First-principles data

Calculations on an In2GaNSb2(1 0 0) slab (space group I-4m2) (8.2 Å thin film) with PBEsol yield an average nearest-neighbor distance ⟨d_NN⟩ of 2.391 angstrom, a distance between the top and bottom atomic planes of the slab of 6.900 angstrom and a separation of the closest pair of atoms of 2.110 angstrom. With PBEsol, we obtain for a ScVAlAs(1 0 0) slab (space group Pmn21) (5.6 Å thin film) an average nearest-neighbor distance ⟨d_NN⟩ of 2.558 angstrom, a distance between the top and bottom atomic planes of the slab of 4.292 angstrom and a separation of the closest pair of atoms of 2.430 angstrom. With PBE, we obtain for a thin (110)-oriented layer of LiAl (approximately 11 Å thick, with Zn on the outermost Li sites) an average nearest-neighbor distance ⟨d_NN⟩ of 2.725 angstrom and a nearest-neighbor distance between a substituted site and the rest of the film of 2.751 angstrom. With PBE+D3(BJ), we obtain for a sheet of NbSe2 (space group P63/mmc) (3 layers) an average nearest-neighbor distance ⟨d_NN⟩ of 2.592 angstrom, a vertical distance between the top and bottom atoms of 15.62 angstrom and an average interlayer spacing of 6.119 angstrom. Calculations on the (11-20) surface of ScInN2 (space group P3m1) (3.5 Å film) with PBEsol yield an average nearest-neighbor distance ⟨d_NN⟩ of 2.019 angstrom, a distance between the top and bottom atomic planes of the slab of 2.090 angstrom and a separation of the closest pair of atoms of 1.996 angstrom. Calculations on a sheet of In2Sb2Se3Te3 (space group Cm) (1 layer) with PBE+D3(BJ) yield an average nearest-neighbor distance ⟨d_NN⟩ of 2.820 angstrom, a vertical distance between the top and bottom atoms of 7.046 angstrom, an a-axis length of 4.149 angstrom and a lattice constant b of 7.141 angstrom. With PBE, we obtain for an Al2Pd3(1 1 0) slab (space group I4/mmm) (6.5 Å thin film) an average nearest-neighbor distance ⟨d_NN⟩ of 2.537 angstrom, a distance between the top and bottom atomic planes of the slab of 4.410 angstrom and a separation of the closest pair of atoms of 2.480 angstrom. Calculations on a TiCoSi(10-10) slab (space group P-62m) (10.4 Å thin film) with PBE yield an average nearest-neighbor distance ⟨d_NN⟩ of 2.412 angstrom, a distance between the top and bottom atomic planes of the slab of 9.314 angstrom and a separation of the closest pair of atoms of 2.299 angstrom. With PBE+D3(BJ), we obtain for a sheet of HfZrTaSe6 (space group Cm) (2 layers) an average nearest-neighbor distance ⟨d_NN⟩ of 2.631 angstrom, a vertical distance between the top and bottom atoms of 9.379 angstrom and an average interlayer spacing of 6.090 angstrom. With PBE, we obtain for a sheet of Sn2GeTe5Se an average nearest-neighbor distance ⟨d_NN⟩ of 2.828 angstrom, a vertical distance between the top and bottom atoms of 3.647 angstrom, an a-axis length of 3.915 angstrom, a lattice constant b of 21.03 angstrom, a mean nearest-neighbour (NN) distance of selenium for a coordination number of 3 of 2.691 angstrom and a mean nearest-neighbour (NN) distance of tellurium for a coordination number of 3 of 2.928 angstrom. With LDA, we obtain for a ZrAs2(0 1 0) slab (space group Pnma) (5.5 Å thin film) an average nearest-neighbor distance ⟨d_NN⟩ of 2.672 angstrom, a distance between the top and bottom atomic planes of the slab of 4.084 angstrom and a separation of the closest pair of atoms of 2.600 angstrom. Calculations on a sheet of Hf4Se3STe4 with PBE yield an average nearest-neighbor distance ⟨d_NN⟩ of 2.706 angstrom, a vertical distance between the top and bottom atoms of 3.370 angstrom, an a-axis length of 7.685 angstrom, a mean nearest-neighbour (NN) distance of selenium for a coordination number of 3 of 2.678 angstrom and a mean nearest-neighbour (NN) distance of sulfur for a coordination number of 3 of 2.535 angstrom.